Computed values

Calculations on the reaction H* + H* → H2(g) (recombinative desorption) at two top atoms that face each other across a trough (In-H and As-H) on otherwise bare InAs(110) (slab model with a 1.57 nm² lateral cell) with r2SCAN+rVV10 yield a QTAIM (Bader) charge of the reacting In atom at the transition state of 0.84 e and a QTAIM (Bader) charge of the reacting As atom at the transition state of -0.58 e.